Calculated properties

Ca2Ni3P4 (P-4m2), Pt substituting for Ni (site 1 of 3), 1 in 12
functional: PBEsol+DMFT
largest long-lived d-shell local moment in the paramagnetic state: 0.072 μ_B
maximum instantaneous local moment of a d shell: 0.979 μ_B

triclinic BaAu<sub>11</sub>Zn (P-1), neutral interstitial N atom, 26 atoms/cell
functional: DFT-PBEsol
electronic DOS in a window of about ±0.4 eV centered on the Fermi energy: 0.296 states/eV per atom

orthorhombic YSc<sub>6</sub>GaN<sub>8</sub> (Pmm2), neutral Sc vacancy defect (site 2 of 6), 32 atoms/cell
functional: DFT (r2SCAN)
average outward displacement of the defect's nearest neighbors: 0.140 Å
largest host-atom relaxation distance: 0.202 Å

monoclinic Cu<sub>2</sub>SnS<sub>3</sub>, Cu-site Ni (site 2 of 2), site fraction 1/12
functional: MACE-MPA-0 (machine-learned potential)
ΔE<sub>sub</sub>: 0.3 eV

tetragonal BaCaZn (P4/nmm)
functional: DFT (LDA)
calculated bandgap energy: 0.0 eV

rhombohedral ordered In<sub>0.8</sub>Ga<sub>0.2</sub>Te<sub>0.6</sub>Se<sub>0.4</sub> (11-20) (R-3m), 8.4 Å thin film
functional: DFT (r2SCAN)
electronic DOS in a window of about ±0.2 eV centered on the Fermi energy: 0.261 states/eV per atom

Ti2NbB4 (Immm), neutral B vacancy (3-fold site), 35-atom cell
functional: N12
electronic DOS in a window of about ±0.4 eV centered on the Fermi energy: 0.409 states/eV per atom

tetragonal Nb<sub>5</sub>W<sub>2</sub> (1 0 0) (I4/mmm), 6.4 Å thin film
functional: HISS
electronic DOS in a window of about ±0.2 eV centered on the Fermi energy: 0.864 states/eV per atom

Y2PdPtGa4Al8 (I4/mmm)
functional: DFT (r2SCAN)
ΔE<sub>f</sub>: -0.7 eV/atom

orthorhombic TlF<sub>3</sub> (0 1 0) (Pnma), 7.1 Å thin film
functional: vdW-DF-cx
E<sub>vac</sub> − E<sub>CBM</sub>: 7.5 eV

orthorhombic PdCuSn<sub>4</sub> (Fmmm), neutral Sn antisite on the Pd site, 24-site supercell, all Δμ = 0 relative to the elemental phases
functional: DFT-PBEsol
remark: doubtful
defect formation enthalpy ΔH<sub>f</sub>: 2.2 eV

orthorhombic NaC (0 1 0) (Immm), 13.5 Å thin film
functional: DFT (LDA)
E<sub>vac</sub> − E<sub>CBM</sub>: 2.2 eV